Computed values

Formula; Case; Theory; Remark; Rh 3d5/2 binding energy (referenced to the Fermi level, calibrated to one measured line) [eV]; Rh 3d5/2 core-level shift with respect to the substrate line [eV]
clean Rh(111); "surface Rh atom (bonded to 9 Rh, and to C of the adsorbate; 0.1 Å above the adsorbate-free surface's top heavy atom; one of 5 alike) beside intact adsorbed dicobalt hexacarbonyl tert-butylacetylene, coverage 1.01 per nm²"; PBEsol ΔSCF on r²SCAN+rVV10 geometries; "its lab check passed, but had no case like this; partly dissociated, with a bond stretched by over 18%; at best metastable, as a reacted form is lower"; 307.20; -0.02